{"compound": "hydroxylated α-Al2O3(0001) (15.3 bridging OH/nm²)", "system": "band of the bend of OH bonded to two Al (mixed with the Si-O stretch of O bonded to two Al and Si; the higher in wavenumber of 2 such; 7 modes per cell) at the reacting site before the step O-SiMe3* + ZnEt2 → O-ZnEt* + SiMe3Et (earlier: SiMe3(NMe2) binds at O-H and loses NMe2 as HNMe2), in-plane cell area of 1.4 nm²", "method": "PBEsol", "remark": "not checked against measurements; rough, from few k-points", "IR intensity per cell summed over both in-plane directions [km/mol]": 1300}
{"compound": "zinc-blende GaP", "space_group": "F-43m, no. 216", "system": "defect pair of O incorporated on the P sublattice and Si incorporated on the Ga sublattice, charge +1, spin 1/2, about Cs symmetry, nucleus: O with 1 Si at 1.64 Å and 1 Ga at 2.00 Å, part of the defect, 2.96 Å from the atom with the most spin", "method": "DD-PBE0 on HSE06 geometries", "remark": "this charge is never the stable one", "¹⁷O isotropic hyperfine coupling constant [MHz]": -147, "¹⁷O dipolar hyperfine coupling T (A∥ = a_iso + 2T) [MHz]": -4.64, "nuclear quadrupole coupling constant of ¹⁷O [MHz]": -5.25, "net spin within the atom's Voronoi cell [electrons]": 0.086}
{"compound": "CH3CH2OH* dissociation to CH3CH2O* and H* on the Mo(110) surface at a Cp precoverage of 2.3 nm⁻²", "system": "in-plane cell area 1.75 nm²", "method": "RPBE//rev-vdW-DF2", "remark": "any barrier to entering the layer is left out", "energy of the activated complex relative to the reactant in the gas phase [eV]": 0.65}
{"compound": "amorphous InGaZnO_x (In/Ga/Zn molar ratio 2/3/1)", "system": "In atom (bonded to 6 O; 3.82 Å from the defect) at an O vacancy holding two H (charge +2; as one H on metal and a hydroxyl; the missing O was bonded to 1 In, 2 Ga and 1 Zn; nearest metals Ga at 1.8 Å, Ga at 2.3 Å, In at 2.4 Å, Zn at 2.8 Å and Ga at 3.4 Å)", "method": "r2SCAN", "remark": "not checked against measurements; a learned potential made the glass; without the cell's charged background, about 0.2 eV higher per unit of positive charge; with the core hole its sign may differ", "initial-state In 1s core-level shift (CLS) from the mean In binding energy in the defect-free film [eV]": -0.53, "ΔEB(In 1s, initial state) with respect to the same site in the defect-free cell [eV]": 0.00}
{"compound": "interstitial H near the interface of Al2O3 on cation-terminated In0.5Ga0.5As(001)", "system": "4.3 Å into the In0.5Ga0.5As from interface 1, the upper cation-terminated (001) face of In0.5Ga0.5As against Al2O3, bonded to 1 As at charge +1, bonded to 1 Ga at charge -1", "method": "TASK", "remark": "one site in one model; its depth differs with its charge; the same calculation in HSE06 missed its lab check", "U_eff = E(q+1) + E(q−1) − 2E(q) at q = 0 [eV]": -0.87}
{"compound": "amorphous In-Zn-O with In:Zn = 1:5", "system": "Zn atom (with a share of the trapped electrons; neighbours O at 1.97, 2.00 and 2.05 Å; nearest metal In at 2.55 Å; 1.98 Å from the defect) at an O vacancy with one H 4.0 Å away (charge -1; as H on metal; the missing O was bonded to 4 Zn; the metals nearest to the vacant site are In at 1.9 Å, Zn at 2.0 Å, Zn at 2.0 Å, Zn at 2.0 Å and In at 3.2 Å)", "method": "r²SCAN ΔSCF", "remark": "not checked against measurements; a learned potential made the glass; it may ionize in a larger cell; metals trap two of the electrons, and in HSE06 such forms are almost never as stable as charge +1; without the cell's charged background, about 0.2 eV higher per unit of positive charge", "Zn 2p XPS binding energy shift vs. the mean over Zn atoms in the defect-free film [eV]": -0.16}
{"compound": "Li-Hf co-doped h-BN-like GaN (12.5% Li, 25% Hf of cation sites), constrained to be planar", "system": "0 GPa, Ga30Hf12Li6N48 quasirandom supercell, single configuration", "method": "PBEsol", "remark": "not checked against measurements", "ΔE relative to wurtzite [meV per formula unit]": 131.7}
{"compound": "Mg at one Si site 0.3 Å deep in the Si-terminated C49-TiSi2(021) slab", "system": "b the longest axis and a the shortest", "method": "rev-vdW-DF2", "remark": "this method missed its lab check on pure metals; the real surface would probably be partly covered by its own adatoms", "E_sub (Mg replacing Si, solid Mg and Si as references) [eV]": 0.10, "segregation energy ΔE_seg referenced to a like site 5.1 Å beneath the surface (negative values favour this site) [eV]": -1.03}
{"compound": "H-passivated 4H-SiC(0001), one H on each outermost Si, after 3.1 HCl per nm² have been taken up", "system": "surface area of 0.98 nm² per cell", "method": "r²SCAN+rVV10", "remark": "a rebuilt layer, which a real surface needn't reach; on the hexagonally stacked one of this polytype's two terraces; this method missed its lab check on level shifts", "VBM of the upper half of the slab vs. vacuum [eV]": -6.15, "E_LUMO − E_vac for the upper half of the slab [eV]": -3.46}
{"compound": "Si(111) capped by a monolayer of Br, one on each topmost Si", "system": "etch step (*Si)3SiBr + Cl(g) → Si-Cl-Si, with the radical bridging the two atoms whose bond has parted (Cl• breaking the Si-Si back bond), surface area of 1.15 nm² per cell", "method": "r²SCAN+rVV10", "remark": "its electronic state is in doubt", "d_Si-Cl (new bond, product) [Å]": 2.11}
{"compound": "gaseous Mn(NH2)(CO)3", "system": "name: amidotricarbonylmanganese", "method": "ωB97M-V//ωB97X-D3(BJ)", "multiplicity of the electronic ground state": 1}
{"compound": "the reaction CoCp(CO)2* → Co(CO)2* + (Cp)* on Co(0001)", "method": "rev-vdW-DF2", "remark": "this method puts whole depositions too far uphill", "ΔrE for separately adsorbed species [eV]": -0.07}
{"compound": "HfO2 on (001)-oriented Ge", "system": "Ge atom (bonded to 1 P at 2.40 Å and 3 Ge at 2.44 to 2.47 Å; bonded to the added P; 1.9 Å into the Ge from the interface) at a Ge dangling bond (backed by two Ge and one O) with P in place of the Ge (charge 0; 0.3 Å into the Ge from the interface) in a stack", "method": "r²SCAN ΔSCF on HSE06 geometries", "remark": "atoms' shifts narrowly missed their lab check; one small model of the interface; includes a wider rearrangement of the stack", "Ge 2p core-level shift relative to the same atom in the defect-free structure [eV]": 0.05}
{"compound": "gas-phase ion-pair formation e⁻ + NiCl2(tmeda) → NiCl2⁻ + tmeda⁺ + e⁻", "system": "tmeda: tetramethylethylenediamine", "method": "ωB97M-V//ωB97X-D3(BJ)", "remark": "not checked against measurements; far from the other functionals", "thermochemical threshold at 0 K [eV]": 6.63}
{"compound": "gas-phase dissociative ionization e⁻ + Cr(CO)4(NCMe) → Cr(CO)3(NCMe)⁺ (rearranged) + CO + 2 e⁻", "system": "NCMe: acetonitrile", "method": "B2GP-PLYP-D3(BJ)//ωB97X-D3(BJ)", "remark": "not checked against measurements; a ground state's spin is unsure", "thermochemical threshold at 0 K [eV]": 8.70}
{"compound": "monoclinic HfO2(-111) bearing 2.3 terminal OH and 2.3 bridging OH per nm² (hydroxylated)", "system": "reaction O-H* + AlHMe2 → O-AlMe2* + H2 (first ligand exchange), in-plane supercell area of 1.31 nm²", "method": "r²SCAN+rVV10", "ZPVE correction to ΔE‡ referenced to the adsorbed reactants [eV]": -0.12, "ZPE(TS) − ZPE(separated reactants) [eV]": 0.01, "ZPE correction to E_ads (before reaction) [eV]": 0.12, "zero-point vibrational energy (ZPVE) correction to the energy of reaction, from separated reactants to separated products [eV]": -0.10}
{"compound": "bare Ge(100), with buckled dimers (p(2×2))", "system": "C atom (bonded to H, N and 2 C; one of 2 alike) of intact adsorbed SiH3(NiPr2), coverage 0.78 per nm²", "method": "r²SCAN on r²SCAN+rVV10 geometries", "ground-state partial charge on C from Bader analysis [e]": 0.39, "Q_Bader of C (final state, incl. core-hole charge) [e]": -0.73, "increase in the adsorbate's Bader electron population with the core hole (an overestimate of the charge transfer)": 0.16}
{"compound": "gas-phase ion-pair formation e⁻ + Zr(NMe2)3(O2CH) → Zr(NMe2)3⁺ + O2CH⁻ + e⁻", "method": "B2GP-PLYP-D3(BJ)//ωB97X-D3(BJ)", "remark": "not checked against measurements", "thermochemical threshold at 0 K [eV]": 7.38}
{"compound": "restructured bare (0001) surface of β-Si3N4 following adsorption of 4.0 hydrogen atoms per square nanometer", "system": "surface area of 1.50 nm² per cell", "method": "r²SCAN+rVV10", "q_H from Bader charge analysis, averaged over added H with 1 N in the first coordination shell [e]": 0.40, "r(H-N), average bond length for added H atoms bonded to 1 N [Å]": 1.014}
{"compound": "amorphous Ga-Zn-O with Ga:Zn = 5:1", "system": "O atom (bonded to 2 Ga and 1 Zn; 3.73 Å from the defect) at an O vacancy (charge 0; the missing O was bonded to 3 Ga; nearest metals Ga at 1.5 Å, Ga at 1.6 Å, Ga at 2.1 Å, Ga at 3.6 Å and Ga at 3.7 Å)", "method": "r2SCAN", "remark": "not checked against measurements; a learned potential made the glass; with the core hole its sign may differ", "initial-state O 1s core-level shift (CLS) from the mean O binding energy in the defect-free film [eV]": -0.03, "ΔEB(O 1s, initial state) with respect to the same site in the defect-free cell [eV]": -0.03}
{"compound": "Ni(PF3)2* → Ni(PF3)* + PF3* step on the Ni-terminated (100) facet of δ-Ni2Si, indexed with b < a < c", "method": "rev-vdW-DF2", "remark": "this method puts whole depositions too far uphill", "ΔrE for separately adsorbed species [eV]": -0.97}
{"compound": "CH3CH(CH3)CH3* → CH3CH(CH2)CH3* + H* step on the (001) face of Al/Cu-terminated η2-CuAl, indexed with b < c < a", "method": "r²SCAN+rVV10//rev-vdW-DF2", "remark": "not checked against measurements", "ΔrE for separately adsorbed species [eV]": 0.06}
{"compound": "tetragonal HfO2 in P42/nmc with La at 12.5% and Si at 6.25% of the cation sites and O vacancies at 3.12% of the O sites for charge neutrality", "system": "0 GPa, Hf26La4Si2O62 quasirandom supercell, single configuration", "method": "r²SCAN+rVV10", "remark": "the tetragonal cell is distorted, and is tetragonal only on average", "average Born effective charge of La [e]": 4.22, "average Born effective charge of Hf [e]": 5.16, "average Born effective charge of Si [e]": 3.60, "average Born effective charge of O [e]": -2.55}
{"compound": "monoclinic ZrO2", "system": "defect pair of Nb incorporated on the Zr sublattice and Si incorporated on the Zr sublattice, charge +1, C1 symmetry, local vibrational mode: the highest of 2, mainly a stretch of O-Si", "method": "HSE06 at r²SCAN's lattice", "remark": "its lab check passed, but had no case like this", "harmonic wavenumber [cm-1]": 941}
{"compound": "dicobalt hexacarbonyl tert-butylacetylene adsorbed on bare β-Ga2O3(010)", "system": "molecular adsorbate, areal density 0.73 nm⁻²", "method": "r²SCAN+rVV10", "remark": "the surface is metastable, as it has a lower form", "slab deformation energy [eV]": 2.04, "deformation energy of the adsorbate [eV]": 2.10, "E_int between the deformed adsorbate and surface [eV]": -6.40, "dispersion component of the adsorption energy from the nonlocal correlation functional [eV]": -0.92}
{"compound": "gas-phase dissociative ionization e⁻ + Si(OMe)3(dmae) → Si(OMe)3 + dmae⁺ (rearranged) + 2 e⁻", "system": "dmae: 2-dimethylaminoethoxo", "method": "B2GP-PLYP-D3(BJ)//ωB97X-D3(BJ)", "remark": "not checked against measurements", "thermochemical threshold at 0 K [eV]": 9.95}
{"compound": "reaction HI* → H* + I* on Ru(0001) precovered with 1.3 hfac per nm²", "system": "1.59 nm² cell, hfac: hexafluoroacetylacetonate", "method": "harmonic transition-state theory on r²SCAN+rVV10//rev-vdW-DF2", "remark": "the same calculation in rev-vdW-DF2 missed its lab check on clean surfaces' barriers; any barrier to entering the layer is left out; the saddle is mainly another motion than the bond's breaking", "log10 of the reactive sticking coefficient at 300 °C, neglecting site blocking by the layer": 0.0}
{"compound": "W(110) (clean surface)", "system": "surface W atom (bonded to 10 W, and to W and Cl of the adsorbate; 0.1 Å above the adsorbate-free surface's top heavy atom; one of 4 alike) beside the adsorbed product of the step WCl4* → WCl3* + Cl* (earlier: WCl5 dissociates at its bond to Cl), coverage 0.88 × 10¹⁴ cm⁻²", "method": "r²SCAN on r²SCAN+rVV10 geometries", "remark": "the product may have lower forms", "ground-state partial charge on W from Bader analysis [e]": 0.28, "Q_Bader of W (final state, incl. core-hole charge) [e]": -0.32, "range of initial-state W 4f7/2 core-level shifts among like atoms (max − min) [eV]": 0.27}
{"compound": "the first transition state in the aqueous cleavage of the Ge-S bond of Ge(OH)3-SGeH3 (a cluster model of sulfur-passivated germanium) by HF", "system": "3 further explicit waters, etchant at 1 mol/L, associative path; at this point: Ge-F forms and H transfer", "method": "B3LYP-D4/C-PCM", "Ge–S distance to the leaving group [Å]": 2.223, "magnitude of the imaginary vibrational frequency [cm-1]": 136, "Ge···F distance for the bond being formed [Å]": 2.464, "angle between the incoming and leaving groups at the reaction center [deg]": 79}
{"compound": "amorphous InGaZnO_x (In/Ga/Zn molar ratio 4/2/3)", "system": "O atom (bonded to 1 Ga and 2 Zn; 3.63 Å from the defect) at an O vacancy with one H 2.8 Å away (charge -1; as H on metal; the missing O was bonded to 3 In; the metals nearest to the vacant site are In at 1.9 Å, In at 2.0 Å, In at 2.5 Å, In at 3.1 Å and In at 3.2 Å)", "method": "r2SCAN", "remark": "not checked against measurements; a learned potential made the glass; metals trap two of the electrons, and in HSE06 such forms are almost never as stable as charge +1; without the cell's charged background, about 0.2 eV higher per unit of positive charge; with the core hole its sign may differ", "initial-state O 1s core-level shift (CLS) from the mean O binding energy in the defect-free film [eV]": -0.30, "ΔEB(O 1s, initial state) with respect to the same site in the defect-free cell [eV]": -0.12}
{"compound": "gaseous GaH3(NHMe2)", "system": "name: (dimethylamine)trihydridogallium", "method": "binary-encounter-Bethe (BEB) theory on G0W0 levels//ωB97X-D3(BJ)", "remark": "not checked against measurements", "electron kinetic energy at the ionisation cross-section peak (E_peak) [eV]": 74}
{"compound": "amorphous InGaZnO_x (In/Ga/Zn molar ratio 1/3/6)", "system": "Ga atom (bonded to 4 O; 3.30 Å from the defect) at interstitial H (charge -1; as a hydroxyl; nearest metals Ga at 2.5 Å, Zn at 2.7 Å, Ga at 2.8 Å, Zn at 2.9 Å and In at 2.9 Å)", "method": "HSE06 on r²SCAN geometries", "remark": "such values missed their lab check; a learned potential made the glass; metals trap two of the electrons, and in HSE06 such forms are almost never as stable as charge +1; includes a lasting rearrangement of the glass", "⁷¹Ga quadrupole coupling constant (C_Q) [MHz]": -16.5}